First-principles data

Compound; Space group; Theory; Band gap by r2SCANh [eV]
monoclinic TlCa₅Co₂(SeO₃)₈; C2, no. 5; r2SCANh; 1.95